Calculated properties

atomic H adsorbate on the Si termination of CoSi₂(111) after preadsorption of N to an areal density of 5.4 atoms/nm², periodic surface cell of 1.12 square nanometres | rev-vdW-DF2 (remark: the surface itself rearranges; the layer rearranges into a lower form than its reference; may include a further rebuilding of the surface; the layer is metastable) | Bader charge on the adsorbate (net): -0.38 e | change in surface work function after adsorption: -0.05 eV | harmonic ν_max of the adsorbate: 1529 cm-1
monoclinic hafnium oxide, Al-W pair (AlHf–WHf), charge 0, spin 1/2, about C1 symmetry, nucleus: Al with 6 O at 1.85 to 2.18 Å, part of the defect, 3.8 Å from the atom with the most spin | r2SCAN on HSE06 geometries (remark: the isotropic part lacks core polarization) | isotropic hyperfine parameter a for ²⁷Al: 1.90 MHz | ²⁷Al dipolar hyperfine coupling b (A_∥ = a_iso + 2b): 0.47 MHz
the reaction HCOOH* → HCO* + OH* on Ir(211) precovered with 1.8 CH2CHCH2 per nm², 1.09 nm² cell | r2SCAN+rVV10//rev-vdW-DF2 (remark: the same calculation in rev-vdW-DF2 missed its lab check on clean surfaces' barriers; any barrier to entering the layer is left out) | E_TS relative to the gas-phase reactant: -0.80 eV
β-Si₃N₄(0001) surface terminated with 6.0 OH and 6.0 NH per nm², gain peak (mostly the O-H stretch of OH bonded to Si) in the infrared difference spectrum (after less before, reacting groups only, field normal to the surface, 20 cm-1 line width) of the step O-H* + HfCl4 → O-HfCl3* + HCl, slab model with a cell area of 1.5 nm² | r2SCAN+rVV10 (remark: not checked against measurements; the product may have lower forms) | IR intensity gain per cell, expressed as a single line of equal peak height: 37 km/mol